According to SOGGA, Hf₂ZrSnSe₂S₆ (Cm) (remark: doubtful: it includes the strain energy of another functional's geometry) has a mixing enthalpy with respect to C2/m Hf₂ZrSnSe₈ and C2/m Hf₂ZrSnS₈ of 1.908 meV per atom. At the rev-vdW-DF2 level, Hf₂ZrSnSe₄S₄ (C2/m) (remark: doubtful: it includes the strain energy of another functional's geometry) shows a mixing enthalpy with respect to C2/m Hf₂ZrSnSe₈ and C2/m Hf₂ZrSnS₈ of 9.147 meV per atom.